DFT results

According to DD-RSH-CAM, potassium at an interstitial site in 2H-WS2 has an E(+1/0) - E_VBM of 1.54 eV and a donor ionization energy (+1/0) of 0.08 eV.